- ordered AuI0.5Cl1.5 (space group P3112): hybrid DFT (HSE06) calculated smallest direct band-gap energy Eg,dir 2.02 eV
- alpha-BIBO: hybrid DFT (HSE06) calculated smallest direct band-gap energy Eg,dir 5.85 eV
- PdPtI4 (space group P21): hybrid DFT (HSE06) calculated smallest direct band-gap energy Eg,dir 1.45 eV
- Tl2Ti2F9 (space group P1): r²SCAN+U calculated smallest direct band-gap energy Eg,dir 0.85 eV
- NaAlSiS4 (space group I-4): HSEsol calculated smallest direct band-gap energy Eg,dir 5.10 eV, calculated density 2.11 g/cm3, signed distance to the hull of all other phases (positive above) 27 meV atom⁻¹
- calcium ethanedioate (CaC2O4) (space group P42/mnm): hybrid DFT (HSE06) calculated smallest direct band-gap energy Eg,dir 5.42 eV
- NaBeSb (space group P63/mmc): DFT (r2SCAN) calculated smallest direct band-gap energy Eg,dir 1.94 eV
- cubic antiperovskite lithium oxide chloride: hybrid DFT (HSE06) calculated smallest direct band-gap energy Eg,dir 6.43 eV, calculated density 2.11 g/cm3
- barium tungsten oxide (BaWO4) (space group I41/amd): hybrid DFT (HSE06) calculated smallest direct band-gap energy Eg,dir 6.19 eV, calculated density 5.50 g/cm3, signed distance to the hull of all other phases (positive above) 20 meV atom⁻¹; vs observed: BaWO4 (tetragonal, I41/a): density 6.35 g/cm³
- LiDyS2 (space group R-3m): hybrid DFT (HSE06) (remark: 4f levels left out) calculated smallest direct band-gap energy Eg,dir 3.83 eV
- Mg2Hg2SF6 (space group Fd-3m): hybrid DFT (HSE06) calculated smallest direct band-gap energy Eg,dir 4.50 eV
- Ba2CdWO6 (space group I4/m): hybrid DFT (HSE06) calculated smallest direct band-gap energy Eg,dir 4.78 eV